{"formula": "monoclinic ZrO2", "sg": "#14", "case": "titanium–vacancy complex (TiZr–VO), charge 0, spin 1, on the O site with 3 Zr at a mean 2.09 Å, about C1 symmetry", "xc": "HSE06", "net unpaired spin on all oxygen atoms combined [electrons]": 0.35, "net unpaired spin on all titanium atoms combined [electrons]": 1.25, "net unpaired spin on all zirconium atoms combined [electrons]": 0.40}